First-principles data

Crystal & Space group & System & Functional & Result \\
\hline
(0 0 1)-oriented tetragonal scheelite LuNbO$_{4}$ surface & - & film 10.7 angstroms in thickness & HSE06 & mean NN distance 1.916 Å; slab thickness between the outermost nuclei 9.983 Å; minimum interatomic distance 1.820 Å \\
(1 1 0)-oriented HfZr$_{2}$CN$_{2}$ surface & No. 139 & film 6.9 angstroms in thickness & r²SCAN & mean NN distance 2.238 Å; slab thickness between the outermost nuclei 4.664 Å; minimum interatomic distance 2.175 Å \\
(10$\bar{1}$0)-oriented intermetallic Pt$_{2}$PdSn$_{6}$ surface & No. 164 & film 3.9 angstroms in thickness & PBEsol & mean NN distance 2.669 Å; slab thickness between the outermost nuclei 3.048 Å; minimum interatomic distance 2.635 Å \\
Hf2ZrC2N & P-3m1 & (10-10) surface, 11.3 Å film & r²SCAN & mean NN distance 2.180 Å; slab thickness between the outermost nuclei 9.968 Å; minimum interatomic distance 2.055 Å \\
(0 1 0)-oriented intermetallic Rh$_{6}$CuAl$_{5}$ surface & No. 65 & film 6.3 angstroms in thickness & r²SCAN & mean NN distance 2.532 Å; slab thickness between the outermost nuclei 4.295 Å; minimum interatomic distance 2.517 Å \\
(1 0 1)-oriented intermetallic Ti$_{4}$FeRh surface & No. 123 & film 11.4 angstroms in thickness & r²SCAN & mean NN distance 2.512 Å; slab thickness between the outermost nuclei 10.46 Å; minimum interatomic distance 2.265 Å \\
Mg2AuGaSe4 & I-42m & (100) surface, 11.9 Å film & HSE06 & mean NN distance 2.422 Å; slab thickness between the outermost nuclei 12.41 Å; minimum interatomic distance 2.308 Å \\
(0 1 0)-oriented Nb₃MoCN₂ surface & Immm & 10.9 Å thin film & r²SCAN & mean NN distance 2.118 Å; slab thickness between the outermost nuclei 9.139 Å; minimum interatomic distance 2.052 Å \\
(1 0 1)-oriented intermetallic Mn$_{2}$FeAl$_{3}$ surface & No. 123 & film 5.4 angstroms in thickness & PBEsol & mean NN distance 2.516 Å; slab thickness between the outermost nuclei 4.872 Å; minimum interatomic distance 2.469 Å \\
scandium vanadium boride ScVB$_{4}$ & - & (11$\bar{2}$0)-oriented slab, approx. thickness 8 Å, Lu instead of the outermost Sc & PBEsol & mean NN distance 1.946 Å; vertical distance between the top and bottom atoms 6.636 Å; distance from a substituent to the closest unsubstituted atom of the slab 2.647 Å \\
Au3InSb2 & I4/mmm & (100) surface, 5.9 Å film & r²SCAN & mean NN distance 2.751 Å; slab thickness between the outermost nuclei 4.196 Å; minimum interatomic distance 2.661 Å \\
(0 1 0)-oriented CoPS surface & No. 31 & film 13.1 angstroms in thickness & r²SCAN & mean NN distance 2.161 Å; slab thickness between the outermost nuclei 12.82 Å; minimum interatomic distance 2.093 Å \\
chromium boride CrB$_{2}$ & No. 166 & (11$\bar{2}$0) slab, film 4.3 angstroms in thickness & PBEsol & mean NN distance 1.814 Å; slab thickness between the outermost nuclei 3.045 Å; minimum interatomic distance 1.638 Å \\
W4MoSi10 & C2/m & (001) surface, 14.8 Å film & r²SCAN & mean NN distance 2.567 Å; slab thickness between the outermost nuclei 13.64 Å; minimum interatomic distance 2.525 Å \\
(0 1 0)-oriented AgBi$_{2}$O$_{3}$F surface & No. 11 & film 5.3 angstroms in thickness & HSE06 & mean NN distance 2.107 Å; slab thickness between the outermost nuclei 4.983 Å; minimum interatomic distance 2.003 Å \\
titanium aluminum nitride TiAlN$_{2}$ & No. 166 & (11$\bar{2}$0) slab, film 5.8 angstroms in thickness & r²SCAN & mean NN distance 1.962 Å; slab thickness between the outermost nuclei 4.345 Å; minimum interatomic distance 1.919 Å \\
intermetallic Sc$_{3}$CuAl$_{2}$ & - & (101)-oriented slab, approx. thickness: 12 Å, orientation: {310} (parent cubic basis), substitution: In for outermost Al & PBEsol & mean NN distance 2.785 Å; vertical distance between the top and bottom atoms 11.37 Å; distance from a substituent to the closest unsubstituted atom of the slab 2.960 Å \\
(1 0 0)-oriented intermetallic BaRh$_{2}$Zn$_{2}$ surface & No. 139 & film 4.5 angstroms in thickness & r²SCAN & mean NN distance 2.536 Å; slab thickness between the outermost nuclei 2.895 Å; minimum interatomic distance 2.446 Å \\
lithium ruthenium oxide LiRuO$_{3}$ & No. 161 & (11$\bar{2}$0) slab, film 7.5 angstroms in thickness & PBEsol & mean NN distance 1.849 Å; slab thickness between the outermost nuclei 7.657 Å; minimum interatomic distance 1.714 Å \\
TlOCl & No. 59 & isolated sheet, 3 layers thick & HSE06+D3 & mean NN distance 2.327 Å; vertical distance between the top and bottom atoms 22.57 Å; average spacing between adjacent layers 8.386 Å \\
molybdenum carbide Mo$_{2}$C & No. 58 & (0 1 0) slab, film 5.2 angstroms in thickness & r²SCAN & mean NN distance 2.054 Å; slab thickness between the outermost nuclei 3.734 Å; minimum interatomic distance 2.015 Å \\
LiAg3Cl4 & I-42m & (100) surface, 5.8 Å film & HSE06 & mean NN distance 2.350 Å; slab thickness between the outermost nuclei 5.947 Å; minimum interatomic distance 2.284 Å \\
Sc2ZrAl6 & P6/mmm & (10-10) surface, 6.6 Å film & r²SCAN & mean NN distance 2.728 Å; slab thickness between the outermost nuclei 4.625 Å; minimum interatomic distance 2.597 Å \\
(1 1 0)-oriented intermetallic RuCo$_{4}$Ni surface & No. 38 & film 6.4 angstroms in thickness & r²SCAN & mean NN distance 2.366 Å; slab thickness between the outermost nuclei 5.402 Å; minimum interatomic distance 2.312 Å \\
Ag2Al & Cm & (010) surface, 4.4 Å film & r²SCAN & mean NN distance 2.684 Å; slab thickness between the outermost nuclei 2.911 Å; minimum interatomic distance 2.599 Å \\
HfNb2WN4 & P-6m2 & (11-20) surface, 4.5 Å film & r²SCAN & mean NN distance 1.999 Å; slab thickness between the outermost nuclei 3.151 Å; minimum interatomic distance 1.892 Å \\
magnesium sulfide MgS & No. 136 & (0 0 1) slab, film 10.2 angstroms in thickness & HSE06 & mean NN distance 2.392 Å; slab thickness between the outermost nuclei 8.275 Å; minimum interatomic distance 2.368 Å \\
(1 0 0)-oriented intermetallic MnPdNiGa surface & No. 119 & film 3.8 angstroms in thickness & r²SCAN & mean NN distance 2.470 Å; slab thickness between the outermost nuclei 2.339 Å; minimum interatomic distance 2.404 Å \\
(0 1 0)-oriented orthorhombic Cr$_{2}$B surface & - & film 3.6 angstroms in thickness & r²SCAN & mean NN distance 2.047 Å; slab thickness between the outermost nuclei 2.301 Å; minimum interatomic distance 1.896 Å \\
(0 0 1)-oriented intermetallic Hf$_{2}$RuAu$_{6}$ surface & No. 12 & film 18.5 angstroms in thickness & r²SCAN & mean NN distance 2.774 Å; slab thickness between the outermost nuclei 16.83 Å; minimum interatomic distance 2.586 Å \\
(1 1 0)-oriented intermetallic Zn$_{3}$Al surface & No. 123 & film 11.8 angstroms in thickness & r²SCAN & mean NN distance 2.719 Å; slab thickness between the outermost nuclei 9.987 Å; minimum interatomic distance 2.693 Å \\
(1 0 0)-oriented intermetallic CaZrIr$_{2}$Al surface & No. 119 & film 8.4 angstroms in thickness & r²SCAN & mean NN distance 2.625 Å; slab thickness between the outermost nuclei 6.532 Å; minimum interatomic distance 2.459 Å \\